Q: What does r2SCAN give for the (100) surface of ScAlGe [C2/m] (12.3 Å film)?
A: The nearest-neighbor distance averaged over all atoms is 2.651 Å, the extent of the slab's atomic coordinates along the surface normal is 10.74 Å and the closest atom–atom distance is 2.558 Å.

Task: estimate the HSE06 result for the (010) surface of Sc2InAl2N5 [Imm2] (4.4 Å film).
Answer: nearest-neighbor distance averaged over all atoms 2.094 Å, extent of the slab's atomic coordinates along the surface normal 2.499 Å and closest atom–atom distance 1.988 Å

Task: estimate the HSE06 result for the (110) AlF6Fr2Tl surface [Fm-3m, #225] (t_film = 6.4 Å).
Answer: nearest-neighbor distance averaged over all atoms 2.116 Å, extent of the slab's atomic coordinates along the surface normal 4.804 Å and closest atom–atom distance 1.775 Å

Task: estimate the HSE06+D3 result for a sheet of Mo2S3Te [P2/m] (1 layer).
Answer: nearest-neighbor distance averaged over all atoms 2.432 Å, geometric thickness (center to center of the outermost atoms) 3.467 Å, lattice constant a 3.224 Å and b-axis length 5.547 Å